At the r2SCAN meta-GGA level, orthorhombic AuNi₂Ba₂ [Immm, #71] shows a bulk resistivity times mean free path along the axis where the product is largest of 57.3 ×10⁻¹⁶ Ω m². At the r2SCAN meta-GGA level, Sr5In [C2/m] shows a bulk modulus B of 15 GPa. At the r2SCAN meta-GGA level, trigonal Ir₂YBa₃O₉ [P3̄m1, #164] shows a bulk resistivity times mean free path along the axis where the product is largest of 114 ×10⁻¹⁶ Ω m² and a transport spin polarization P_t of -100 %. At the r2SCAN meta-GGA level, Ca4PdN2 [Cmcm] shows a hole eff. mass (a direction) of 0.20 mₑ, an effective mass of holes in the c direction of 7.3 mₑ and a hole eff. mass (b direction) of 23 mₑ.